Simulation summary

When La3Pt2Si4 (lanthanum platinum silicide) (C2/m) is calculated with r²SCAN, the states at Fermi level with spin-orbit coupling is 0.46 per eV per atom and the cohesive energy with spin-orbit coupling is 5.62 eV/atom. When the Pt-Hf-Ga compound Pt2HfGa (Fm-3m) is calculated with r²SCAN, the states at Fermi level with spin-orbit coupling is 0.49 per eV per atom. We ran r²SCAN on Li5Pt2Si (P-4m2) and found that its states at Fermi level with spin-orbit coupling is 0.26 per eV per atom and its cohesive energy with spin-orbit coupling is 3.44 eV/atom. We ran r²SCAN on ScRh2Sb2 (scandium rhodium antimonide) (Pmmn) and found that its states at Fermi level with spin-orbit coupling is 0.50 per eV per atom. When Cu3WSe4 (P-43m) is calculated with r²SCAN, the states at Fermi level with spin-orbit coupling is 0.60 per eV per atom. We ran r²SCAN on the Hf-Co-Ga compound Hf3Co6Ga2 (Im-3m) and found that its states at Fermi level with spin-orbit coupling is 1.10 per eV per atom. When the Ti-Nb-Pt compound Ti2Nb6Pt (C2/m) is calculated with r²SCAN, the states at Fermi level with spin-orbit coupling is 1.09 per eV per atom and the cohesive energy with spin-orbit coupling is 6.05 eV/atom. We ran r²SCAN on RaAgF6 (R-3m) and found that its states at Fermi level with spin-orbit coupling is 0.55 per eV per atom. We ran r²SCAN on the Na-Ca-Ag-Sn compound NaCa4AgSn2 (R-3m) and found that its states at Fermi level with spin-orbit coupling is 0.13 per eV per atom. We ran r²SCAN on Y4Pt3Cu (Pm) and found that its states at Fermi level with spin-orbit coupling is 0.57 per eV per atom and its cohesive energy with spin-orbit coupling is 5.54 eV/atom. When the Ca-Eu-Au-In compound CaEuAu2In4 (Amm2) is calculated with r²SCAN, the states at Fermi level with spin-orbit coupling is 0.47 per eV per atom. We ran r²SCAN on the Ca-La-Ir-Zn compound CaLaIrZn (Amm2) and found that its states at Fermi level with spin-orbit coupling is 0.64 per eV per atom and its cohesive energy with spin-orbit coupling is 3.97 eV/atom. When Pt2Sb (platinum antimonide) (Aea2) is calculated with r²SCAN, the states at Fermi level with spin-orbit coupling is 0.47 per eV per atom. When the Co-Ni-Ir compound Co5NiIr6 (Immm) is calculated with r²SCAN, the states at Fermi level with spin-orbit coupling is 0.79 per eV per atom and the cohesive energy with spin-orbit coupling is 5.45 eV/atom. When S5SbSc6 (C2/m) is calculated with r²SCAN, the states at Fermi level with spin-orbit coupling is 0.48 per eV per atom. When the Mn-Co-Pt compound Mn6CoPt (P4/mmm) is calculated with r²SCAN, the states at Fermi level with spin-orbit coupling is 0.36 per eV per atom and the cohesive energy with spin-orbit coupling is 3.89 eV/atom. We ran r²SCAN on the Zr-Ir-Ga compound Zr2IrGa2 (P4/mnc) and found that its states at Fermi level with spin-orbit coupling is 0.17 per eV per atom. We ran r²SCAN on the Hf-Rh compound Hf5Rh3 (P4/mmm) and found that its states at Fermi level with spin-orbit coupling is 0.67 per eV per atom and its cohesive energy with spin-orbit coupling is 6.45 eV/atom. We ran r²SCAN on the Ca-Sn compound Ca5Sn3 (I4/mcm) and found that its states at Fermi level with spin-orbit coupling is 0.27 per eV per atom. When Y3Bi2As (yttrium bismuth arsenide) (P-3m1) is calculated with r²SCAN+rVV10, the states at Fermi level with spin-orbit coupling is 0.17 per eV per atom. We ran r²SCAN on the Sc-Hf-Co compound Sc2HfCo3 (P4/mmm) and found that its states at Fermi level with spin-orbit coupling is 0.35 per eV per atom and its cohesive energy with spin-orbit coupling is 5.02 eV/atom. When Cu8SnS8 (copper tin sulfide) (P-4m2) is calculated with r²SCAN, the states at Fermi level with spin-orbit coupling is 0.65 per eV per atom. When the Hf-Au-Ga compound HfAuGa2 (P4/mmm) is calculated with r²SCAN, the states at Fermi level with spin-orbit coupling is 0.32 per eV per atom. When the Mg-Pt-Au-In compound MgPtAuIn (F-43m) is calculated with r²SCAN, the states at Fermi level with spin-orbit coupling is 0.29 per eV per atom. When ScPt2Si3 (scandium platinum silicide) (C2/m) is calculated with r²SCAN, the states at Fermi level with spin-orbit coupling is 0.38 per eV per atom and the cohesive energy with spin-orbit coupling is 5.54 eV/atom. We ran r²SCAN on Hf2InB (hafnium indium boride) (R-3m) and found that its states at Fermi level with spin-orbit coupling is 0.43 per eV per atom. We ran r²SCAN on the Ti-Ta-Nb-Pd compound TiTaNbPd (F-43m) and found that its states at Fermi level with spin-orbit coupling is 0.47 per eV per atom. We ran r²SCAN on ZnPt2AuO6 (zinc platinum gold oxide) (Cmmm) and found that its states at Fermi level with spin-orbit coupling is 0.28 per eV per atom. When the Sr-Mg-Pt compound Sr3MgPt8 (R3m) is calculated with r²SCAN, the states at Fermi level with spin-orbit coupling is 0.58 per eV per atom. When Y2SnS (yttrium tin sulfide) (R-3m) is calculated with r²SCAN, the states at Fermi level with spin-orbit coupling is 0.38 per eV per atom. When Cs8Ir3O8 (cesium iridium oxide) (C2/m) is calculated with r²SCAN+rVV10, the states at Fermi level with spin-orbit coupling is 0.57 per eV per atom. When ReIr3 (P63/mmc) is calculated with r²SCAN, the states at Fermi level with spin-orbit coupling is 0.88 per eV per atom.